DFT results

r2SCAN meta-GGA run on ZrHTeI (R3m) finished: r²SCAN bandgap excluding SOC = 1.49 eV